- vertical stack of monolayer PtS2 (top) and polar monolayer α-In2Se3 (bottom), 2×2 on √3×√3 cells, rotated by 30°, the polar layer strained to fit, as the polar layer's dipole switches from away from PtS2 to toward it: rev-vdW-DF2 with spin-orbit coupling (remark: not checked against measurements) change in the mean electrostatic potential at PtS2's atoms relative to the polar layer's 1.054 V